At the HSE06 level, an ordinary Si-Si bond with an additional fluorine atom close to the interface between SiO₂ and fully relaxed Si₀.₂₅Ge₀.₇₅(001) (at a depth of 0.7 Å in the Si₀.₂₅Ge₀.₇₅ from interface 2) (remark: one site in one model; shallow levels aren't counted; the passivant doesn't stay bonded at the defect; the defect moves or rebonds away from this site) shows a thermodynamically stable charge state for E_F at the Si₀.₂₅Ge₀.₇₅ valence band maximum of 1 e and a stable charge state at the CBM of Si₀.₂₅Ge₀.₇₅ of -1 e.